* N-decorated O vacancy near the interface of amorphous Al2O3 on amorphous InGaZnO4, depth in a-InGaZnO4 = 6.6 Å, relative to interface 2: r²SCAN (remark: one site in one model; a lower structure may be missing; includes a wider rearrangement of the stack; not checked against measurements) binding energy (positive if bound) relative to a free N atom (Fermi level at the CBM of amorphous InGaZnO4) 4.18 eV